Simulation summary

Ge dangling bond with two Ge and one Si back-bond near the SiO₂/Si₀.₂₅Ge₀.₇₅(001) interface, the Si₀.₂₅Ge₀.₇₅ relaxed, 0.5 Å from interface 2 on the Si₀.₂₅Ge₀.₇₅ side | HISS (remark: one site in one model; one charge is only metastable; the same calculation in HSE06 failed its lab check on Si and SiC) | E(+1/0) − E_V, with E_V of Si₀.₂₅Ge₀.₇₅ -0.32 eV